Calculated properties

compound, space group, case, functional, remark, result
bixbyite yttrium(III) oxide, -, "substitutional Se on the O site (Se_O), growth conditions chosen to minimise the dopant's formation energy, chemical potentials of -4.2 eV (Se) and -6.46 eV (O) referenced to the elements", r2SCAN with HSE06 band edges + a polaron self-interaction correction, not checked against measurements, formation energy with Fermi level at valence band top (charge +1) 0.87 eV
zincblende gallium(III) antimonide, F4̄3m, "substitutional C on the Ga site (C_Ga), growth conditions chosen to minimise the dopant's formation energy, chemical potentials of 0 eV (C) and -0.42 eV (Ga) referenced to the elements", r2SCAN+rVV10 with HSE06 band edges, an unsure finite-size correction; a lower state may be missing; not checked against measurements, formation energy with Fermi level at valence band top (charge 0) 4.11 eV; formation energy with Fermi level in mid gap 4.11 eV